Q: What does BLYP give for GaSi5 (P-6m2)?
A: The DOS within ~0.2 eV of E_F is 0.439 states/eV per atom.